DFT results

| formula | symmetry | method | optical reflectivity R at 450 nm [%] | optical reflectivity R at 550 nm [%] | optical reflectivity R at 633 nm [%] | optical reflectivity R at 650 nm [%] |
|---|---|---|---|---|---|---|
| Rh4Y3Ge4 | Immm, No. 71 | r2SCAN | 48 | 45 | 54 | 54 |
| Ga2Ir2MgCa | P-3m1, No. 164 | r2SCAN | 55 | 57 | 63 | 64 |
| In6Au4Ba | P-6m2, No. 187 | r2SCAN | 68 | 70 | 74 | 73 |
| AuIr2Mg6 | P-3m1, No. 164 | r2SCAN | 53 | 52 | 56 | 57 |